Simulation summary

ZnO (P63mc) at a doping level of 1.2×10²¹ cm⁻³ (2.78% substitution of O by Se), periodic dopants in the neutral charge state, lattice vectors of the r2SCAN-relaxed undoped host, spin-orbit effects omitted; r²SCAN (remark: not checked against measurements; the valence band edge is ill-defined); calculated mean energy of the impurity band in the gap (above the valence band edge) 0.13 eV; calculated bottom of the impurity band in the gap (above the valence band edge) 0.06 eV; calculated top of the impurity band in the gap (above the valence band edge) 0.24 eV; filling of the impurity band in the gap 100 %; share on Se of the impurity band in the gap 21 %; share on Se's neighbors of the impurity band in the gap 16 %
β-Ga2O3:Sb (C2/m, [Sb] = 9.5×10²⁰ cm⁻³, on 2.5% of Ga sites), ordered array of neutral impurities, 6 nearest-neighbor O, pure host's r2SCAN lattice, local symmetry Cs, spin-orbit coupling neglected; TASK on r2SCAN geometries (remark: not checked against measurements); calculated mean energy of the impurity band in the gap (above the valence band edge) 2.62 eV; calculated bottom of the impurity band in the gap (above the valence band edge) 2.50 eV; calculated top of the impurity band in the gap (above the valence band edge) 2.65 eV; filling of the impurity band in the gap 100 %; share on Sb of the impurity band in the gap 36 %; share on Sb's neighbors of the impurity band in the gap 53 %
P63mc 4H-SiC with 1.56% substitution of C by Sn (7.6×10²⁰ cm⁻³), periodically repeated neutral dopants, h site coordinated by 4 Si, r2SCAN lattice constants of the pristine host, site symmetry 3m, no SOC; LAK on r2SCAN geometries (remark: not checked against measurements; another form is close in energy, and other methods may prefer it); calculated mean energy of the impurity band in the gap (above the valence band edge) 0.87 eV; calculated bottom of the impurity band in the gap (above the valence band edge) 0.65 eV; calculated top of the impurity band in the gap (above the valence band edge) 1.16 eV; filling of the impurity band in the gap 100 %; share on Sn of the impurity band in the gap 34 %; share on Sn's neighbors of the impurity band in the gap 20 %
Fd-3m Ge_(1−x)N_x with x = 1.85% (8.1×10²⁰ substitutional N atoms per cm³), periodic arrangement of neutral dopant atoms, undoped bulk r2SCAN cell dimensions, without spin-orbit coupling, E_CBM evaluated at L; TASK on r2SCAN geometries (remark: not checked against measurements); calculated mean energy of the impurity band in the gap (above the valence band edge) 0.29 eV; calculated bottom of the impurity band in the gap (above the valence band edge) -0.23 eV; calculated top of the impurity band in the gap (above the valence band edge) 0.81 eV; filling of the impurity band in the gap 50 %; share on N of the impurity band in the gap 13 %; share on N's neighbors of the impurity band in the gap 30 %